First-principles data

| crystal | space group | theory | average volume per atom [Å^3/atom] |
|---|---|---|---|
| PbCdF<sub>6</sub> | R-3, rhombohedral | DFT (LDA) | 14 |